Calculated properties

amorphous InGaZnO4, O atom (neighbours Ga at 1.91 Å (which has 4 O), Ga at 1.98 Å (4 O), Zn at 2.15 Å (4 O), In at 2.20 Å (5 O); 3.62 Å from the defect) at an O vacancy holding one H (charge +1; as H on metal; the missing O was bonded to 1 In, 1 Ga and 2 Zn; nearest metals Ga at 1.9 Å, Zn at 2.3 Å, Zn at 2.4 Å, In at 2.5 Å and Zn at 3.2 Å)
functional: DFT-r2SCAN
remark: such values missed their lab check; a learned potential made the glass
¹⁷O NMR quadrupolar coupling parameter C_Q: -2.91 MHz
electric-field-gradient (EFG) asymmetry η: 0.89

Si(111), with one H on each top Si atom, ordered monolayer of the alkene C14H25F3 (Si-H* + R-CH=CH2 → Si-CH2CH2R*, R = 12,12,12-trifluorododecyl), 3.13 molecules per nm², 2 per cell
functional: optB88-vdW on rev-vdW-DF2 geometries
remark: this kind of calculation missed its lab check; such changes were mostly too negative
coating-induced vacuum level shift without band bending: -0.10 eV

α-cristobalite SiO2(101) surface with 4.9 single silanols/nm², etch step (*O)3Si(CF3) + HF(g) + H2O(g) → (*O)2SiF(CF3) + *OH + H2O(g) (HF breaking the Si-O back bond, with H2O as the proton's relay), 1.63 nm² cell
functional: r2SCAN+rVV10
remark: the saddle may be that of another motion; so low a frequency is only rough
lower bound on the imaginary frequency of the transition state: 45 cm⁻¹

a-HfO2 (6.7 OH/nm²), reaction O-H* + Ru(EtCp)2 → O-Ru(EtCp)* + EtCpH (Ru(EtCp)2 = bis(ethylcyclopentadienyl)ruthenium), 1.19 nm² cell, gas at 10 Pa
functional: transition-state theory on HSE06-D3(BJ)//r2SCAN+rVV10
remark: not checked against measurements; one patch of a glass that a learned potential made
activation energy from the local Arrhenius slope for gaseous product desorption at 250 °C: 1.11 eV
common logarithm of k_des in s⁻¹ for the volatile product at 250 °C: 8.1

bare Ru(0001), bis(cyclopentadienyl)ruthenium adsorbed on a full inhibitor layer of (dimethylamino)trimethylsilane (bound by SiMe3(NMe2) → SiC5H14N* + ½ H2; 1.9 per nm²), 1.57 nm² cell, gas at 10 Pa
functional: transition-state theory on rev-vdW-DF2//r2SCAN+rVV10
remark: not checked against measurements; with estimated vibrations
log₁₀ of the equilibrium fractional surface coverage of the undissociated molecule at 250 °C, reactions excluded: -8.6